{"compound": "the reaction Ta((CH3)3CN)(N(CH3)2)2(NH2)* → Ta((CH3)3CN)(HN(CH3)2)(N(CH3)2)(NH)* on N-terminated ε-TaN(10-11)", "method": "rev-vdW-DF2", "N-H separation at the saddle point for the dissociating bond [Å]": 1.31, "length of the forming N-H bond in the transition state [Å]": 1.33, "modulus of the imaginary harmonic frequency of the transition structure on a rigid slab [cm⁻¹]": 1399, "transition-state net Bader charge of the adsorbate [e]": -0.33, "zero-point energy correction to the forward activation energy [eV]": -0.18}
{"compound": "conversion of adsorbed Ti(NH)Cl₃ to adsorbed Ti(HCl)NCl₂ on the N/Ti-terminated TiN(100) surface", "method": "rev-vdW-DF2", "N-H separation at the saddle point for the dissociating bond [Å]": 2.99, "length of the forming Cl-H bond in the transition state [Å]": 1.30, "modulus of the imaginary harmonic frequency of the transition structure on a rigid slab [cm⁻¹]": 142, "transition-state net Bader charge of the adsorbate [e]": -0.79, "zero-point energy correction to the forward activation energy [eV]": -0.08}
{"compound": "surface reaction Mo(NH₂)(CO)(ads) → Mo(NH)(CO)(ads) + H(ads) on the Mo/N-terminated (001) plane of β-Mo₂N", "method": "rev-vdW-DF2", "N-H separation at the saddle point for the dissociating bond [Å]": 1.34, "modulus of the imaginary harmonic frequency of the transition structure on a rigid slab [cm⁻¹]": 1199, "transition-state net Bader charge of the adsorbate [e]": -1.10, "zero-point energy correction to the forward activation energy [eV]": -0.21}
{"compound": "surface reaction CNH₂_ads → CNH_ads + H_ads on single-crystal Ni(111)", "method": "rev-vdW-DF2", "N-H separation at the saddle point for the dissociating bond [Å]": 1.44, "modulus of the imaginary harmonic frequency of the transition structure on a rigid slab [cm⁻¹]": 1384, "transition-state net Bader charge of the adsorbate [e]": -0.38, "zero-point energy correction to the forward activation energy [eV]": -0.19}
{"compound": "the reaction CHNH2* → CHNH* + H* on Ni/Si-terminated NiSi(111)", "method": "rev-vdW-DF2", "N-H separation at the saddle point for the dissociating bond [Å]": 1.48, "modulus of the imaginary harmonic frequency of the transition structure on a rigid slab [cm⁻¹]": 1057, "transition-state net Bader charge of the adsorbate [e]": -1.62, "zero-point energy correction to the forward activation energy [eV]": -0.23}
{"compound": "CNH₂(a) → CNH(a) + H(a) on the Al-terminated (100) face of RuAl", "method": "rev-vdW-DF2", "N-H separation at the saddle point for the dissociating bond [Å]": 1.53, "modulus of the imaginary harmonic frequency of the transition structure on a rigid slab [cm⁻¹]": 1074, "transition-state net Bader charge of the adsorbate [e]": -2.16, "zero-point energy correction to the forward activation energy [eV]": -0.19}
{"compound": "reaction HiPr-amd* → iPr-amd* + H* on Al/Ni-terminated NiAl(110)", "system": "HiPr-amd: N,N'-diisopropylacetamidine, iPr-amd: N,N'-diisopropylacetamidinate", "method": "rev-vdW-DF2", "N-H separation at the saddle point for the dissociating bond [Å]": 1.40, "modulus of the imaginary harmonic frequency of the transition structure on a rigid slab [cm⁻¹]": 888, "transition-state net Bader charge of the adsorbate [e]": -0.66, "zero-point energy correction to the forward activation energy [eV]": -0.20}
{"compound": "H–N bond scission of NH* to H* + N* over Ir(211)", "method": "rev-vdW-DF2", "N-H separation at the saddle point for the dissociating bond [Å]": 1.41, "modulus of the imaginary harmonic frequency of the transition structure on a rigid slab [cm⁻¹]": 1325, "transition-state net Bader charge of the adsorbate [e]": -0.58, "zero-point energy correction to the forward activation energy [eV]": -0.18}
{"compound": "conversion of adsorbed Hf(NH₂)Cl₃ to adsorbed Hf(HCl)(NH)Cl₂ on the Hf/N-terminated HfN(100) surface", "method": "rev-vdW-DF2", "remark": "the program warned about an electronic state", "N-H separation at the saddle point for the dissociating bond [Å]": 2.61, "length of the forming Cl-H bond in the transition state [Å]": 1.31, "modulus of the imaginary harmonic frequency of the transition structure on a rigid slab [cm⁻¹]": 203, "transition-state net Bader charge of the adsorbate [e]": -0.68, "zero-point energy correction to the forward activation energy [eV]": -0.18}
{"compound": "surface reaction NH₂NH_ads → NH₂N_ads + H_ads on single-crystal Ru(101̄1)", "method": "rev-vdW-DF2", "N-H separation at the saddle point for the dissociating bond [Å]": 1.34, "modulus of the imaginary harmonic frequency of the transition structure on a rigid slab [cm⁻¹]": 1080, "transition-state net Bader charge of the adsorbate [e]": -0.36, "zero-point energy correction to the forward activation energy [eV]": -0.25}
{"compound": "the reaction N2H4* → NH2NH* + H* on Mo(110) precovered with 8.0 O per nm²", "system": "1.12 nm² cell", "method": "rev-vdW-DF2", "remark": "the barrier may be too high, as the path starts above the reactants' lowest state", "N-H separation at the saddle point for the dissociating bond [Å]": 1.33, "modulus of the imaginary harmonic frequency of the transition structure on a rigid slab [cm⁻¹]": 1237, "transition-state net Bader charge of the adsorbate [e]": -0.11, "zero-point energy correction to the forward activation energy [eV]": -0.16}
{"compound": "dissociation of NH₂* into NH* and H* on the Si-terminated (112) surface of tetragonal MoSi₂ precovered with 16.9 Si/nm²", "system": "1.24 nm² cell", "method": "rev-vdW-DF2", "remark": "the layer has a lower arrangement that the search missed; the surface itself rearranges; the layer rearranges into a lower form than its reference", "N-H separation at the saddle point for the dissociating bond [Å]": 1.43, "modulus of the imaginary harmonic frequency of the transition structure on a rigid slab [cm⁻¹]": 1358, "transition-state net Bader charge of the adsorbate [e]": -1.23}
{"compound": "NH₃(a) → NH₂(a) + H(a) on the Si-terminated (101̄2) face of NbSi₂", "method": "rev-vdW-DF2", "N-H separation at the saddle point for the dissociating bond [Å]": 1.36, "modulus of the imaginary harmonic frequency of the transition structure on a rigid slab [cm⁻¹]": 1260, "transition-state net Bader charge of the adsorbate [e]": -0.39, "zero-point energy correction to the forward activation energy [eV]": -0.18}
{"compound": "the reaction NH3* → NH2* + H* on Si-terminated TiSi(210) (axes b < c < a)", "method": "rev-vdW-DF2", "N-H separation at the saddle point for the dissociating bond [Å]": 1.55, "modulus of the imaginary harmonic frequency of the transition structure on a rigid slab [cm⁻¹]": 927, "transition-state net Bader charge of the adsorbate [e]": -0.57, "zero-point energy correction to the forward activation energy [eV]": -0.23}